First-principles data

| crystal | space group | system | theory | atomic volume [Å3/atom] |
|---|---|---|---|---|
| Ta2Ru3Al3 | Pmmm | - | PBE+rVV10L | 15 |
| ordered Sn0.5Ge0.25Si0.25 | P-4m2 | at 3 GPa | DFT-LDA | 25 |